Calculated properties

compound  symmetry  case  functional  remark  step-edge binding energy Eb (most favourable terrace site to most favourable step site, positive for attraction to the step) [eV]  ΔE_step per unit step length (Bi, terrace → step) [meV/Å]  log₁₀(θ_step/θ_terrace) for the most favorable step and terrace sites in the dilute Boltzmann limit at 25 °C  log₁₀(θ_step/θ_terrace) for the most favorable step and terrace sites in the dilute Boltzmann limit at 200 °C  log₁₀(θ_step/θ_terrace) for the most favorable step and terrace sites in the dilute Boltzmann limit at 400 °C
Cu  Fm3̄m, #225  Bi impurity on the (111) surface, bismuth coverage of one atom per 7.6 Å of step, on unreconstructed vicinal (332) with terraces of width 11.7 Å and close-packed B steps exposing triangular microfacets  RPBE on rescaled PBEsol geometries  the same calculation in r2SCAN+rVV10 missed its lab check; sensitive to the k-mesh  0.41  -52  6.9  4.3  3.0